Calculated properties

TaCu3 (P4/mmm, No. 123) by PET-OMAD-S (machine-learned potential) => volume 13 Å³ per atom
Fr2MnI6 (Fm-3m, No. 225) by HISS => volume 45 Å³ per atom